At the r2SCAN with HSE06 band edges level, the S self-interstitial (Sᵢ) in ordered Cd₀.₅Zn₀.₅S in Pna2₁, #33 shows a zero-phonon energy for electron capture at a centre of charge +1 of 2.00 eV, a Franck–Condon shift for electron capture at charge +1 of 0.40 eV, an average phonon energy for electron capture in charge state +1 of 37 meV, a lower limit of the Huang-Rhys parameter for electron capture at q = +1 of 10.8, a classical nonradiative multiphonon (NMP) barrier for electron capture in charge state +1 of 1.63 eV and an emission maximum assuming radiative electron capture by a center of charge +1 of 1.61 eV. According to r2SCAN with HSE06 band edges, N on O's site in Ag6W3O8(TeO3)4 in C2/c (site 8f at 0.23 0.41 0.45) has an unpaired electron count at charge +1 of 0.00, an unpaired electron count at charge 0 of 1 and an unpaired electron count at charge -1 of 0.00. At the r2SCAN level, the (101̄4) surface of 57R-SiC (top layer Si (out of Si₂C), then a half-occupied layer of C, Si (out of SiC₂), C, a half-occupied layer of Si₄C₄, Si, SiC, C (out of SiC), Si (out of SiC), C, Si₃C₄ (out of Si₄C₄) and Si, from the bulk band edges) shows a valence band maximum below the vacuum level of 5.68 eV. As measured, SiC (cubic, F-43m) has an ionisation energy of 7 eV (photoemission threshold). According to HSE06, interstitial Zn (Znᵢ) in α-Al₂O₃ in R3̄c, #167 has an ε(+2/0) − E_v of 6.58 eV, an E_c − ε(+2/0) of 1.51 eV, an ε(0/-2) − E_v of 7.55 eV and an E_c − ε(0/-2) of 0.54 eV. At the DD-RSH-CAM level, an O vacancy (VO) in Na₂HfSi₂O₇ in P1̄, #2 (2i site at (0.32, 0.78, 0.04)) shows an ε(+2/0) − E_v of 5.23 eV, an E_c − ε(+2/0) of 3.56 eV, an ε(0/-1) − E_v of 7.92 eV and an E_c − ε(0/-1) of 0.88 eV. At the r2SCAN+rVV10 level, the (20-1) surface of MnNb2Te6 in C2/m (ending in Te over 2 Te) shows an electron work function of 5.15 eV. According to r2SCAN, Ca2Pt3O8 in R-3m has a calculated electronic band gap of 1.44 eV. According to r2SCAN, a neutral Ir vacancy (VIr) in thiospinel CuIr₂S₄ (Ir-rich) has an E_f of 2.59 eV. At the r2SCAN with HSE06 band edges level, Mo incorporated on the Li sublattice (MoLi) in ferroelectric LiTaO₃ in R3c, #161 (remark: further charges may be stable) shows an ε(+2/+1) − E_v of 4.20 eV, an E_c − ε(+2/+1) of 1.19 eV, an ε(+1/-1) − E_v of 4.41 eV and an E_c − ε(+1/-1) of 0.97 eV. According to r2SCAN, the (101̄1) surface of Ti₅C₄N in R3̄m, #166 (top layer a half-occupied layer of Ti, then N) has an electron work function of 3.30 eV. At the HSE06 level, a pair made of interstitial H and the O self-interstitial (Hᵢ–Oᵢ) in alpha-quartz SiO₂ in P3₂21, #154 shows a total spin moment for q = +1 of 0 Bohr magnetons, a total spin moment for q = 0 of 1 Bohr magnetons and a total spin moment for q = -1 of 0 Bohr magnetons. At the r2SCAN level, the (013) surface of Sc₃Mg₄Al in Immm, #71 (top layer a half-occupied layer of Al, then Mg) shows an electron work function of 3.47 eV. According to r2SCAN, the (110) surface of Ag₃FeF₈ in P1, #1 (top layer Ag, then F, from the bulk band edges) has a valence band maximum below the vacuum level of 6.98 eV. At the r2SCAN level, the (101) surface of CaMgSi in Pnma, #62 (top layer CaSi, then Ca, from the bulk band edges) shows a valence band maximum below the vacuum level of 2.86 eV. At the DD-RSH-CAM level, an As vacancy (VAs) in ZnGeAsP in Cc, #9 shows an ε(0/-1) − E_v of 0.64 eV and an E_c − ε(0/-1) of 1.05 eV. According to r2SCAN+rVV10 with HSE06 band edges, F incorporated on the S sublattice (FS) in ordered Mg₀.₂₅Hg₀.₂₅Cd₀.₅S in I4̄2m, #121 (under the most favorable growth conditions for the defect) has an E_f(q = +1, E_F = E_VBM) of 0.36 eV and an E_f(q = -1, E_F = E_VBM) of 3.79 eV.